Calculated properties

| Crystal | Case | Functional | Remark | E(+1/-1) − E_V, with E_V of amorphous HfO2 [eV] |
|---|---|---|---|---|
| interstitial hydrogen near the interface between amorphous HfO2 and the underlying amorphous SiO2 | on the a-SiO2 side, 4.0 Å from interface 2, bonds: 1 O at charge +1, 1 Si at charge -1 | DFT (r2SCAN) | one site in one model; includes a wider rearrangement of the stack; its depth differs with its charge; the same calculation in HSE06 missed its lab check | 3.00 |